First-principles data

Ta5Nb4Pt, (110) film, parent-cubic {110} orientation, thickness of about 9 Å, with replacement of the outermost niobium by zirconium
functional: HSE
workfunction: 4.38 eV

monoclinic TaW3SSe7 [Cm], neutral Se vacancy (V_Se) (site 3 of 7), supercell of 24 atoms
functional: optB88-vdW
density of electronic states g(E) within roughly 0.4 eV on either side of the Fermi level: 0.159 states/eV per atom

tetragonal Y5Ru4Ga [P4/mmm], (110)-oriented surface, d_slab = 9.6 Å
functional: GGA-PBEsol
surface energy σ: 1.58 J/m²

tetragonal gallium monophosphide [P42/mnm], (001)-oriented surface, d_slab = 7.7 Å
functional: HSE12s
remark: doubtful: it includes the strain energy of another functional's geometry
surface energy σ: 0.78 J/m²
expt.: GaP (zinc-blende, F-43m): surface energy = 1.9 J/m² ((110) face)

orthorhombic CsMg2Zn2As3 [Pmmm], neutral As interstitial (As_i), supercell of 32 atoms
functional: DFT-LDA
remark: doubtful
total spin magnetic moment of the cell: 0.333 μ_B
max. atomic spin moment m_s: 0.094 μ_B

monoclinic ZrSnTe4 [P2/m], sheet, 1 monolayer
functional: r2SCAN+D3(BJ)-ATM
remark: doubtful
density of electronic states g(E) within roughly 0.2 eV on either side of the Fermi level: 0.252 states/eV per atom

tetragonal Sc5Co4Sn [P4/mmm], (110)-oriented surface, d_slab = 8.7 Å
functional: HSE
remark: doubtful: it includes the strain energy of another functional's geometry
surface energy σ: 1.54 J/m²

rhombohedral Pt2NiIn4 [R-3m], (10-11)-oriented surface, d_slab = 7.2 Å
functional: BEEF-vdW
density of electronic states g(E) within roughly 0.2 eV on either side of the Fermi level: 0.531 states/eV per atom